| Formula | Case | Functional | Remark | Transition level ε(0/1-) measured from the VBM [eV] | Transition level ε(0/1-) measured down from the CBM [eV] |
|---|---|---|---|---|---|
| sapphire (Al2O3) | defect pair of substitutional F on the O site and the O vacancy, total spin moment of 1 μB in the 0 charge state and 0 μB in the -1 charge state | r2SCAN | this method missed its lab check | 6.39 | 0.76 |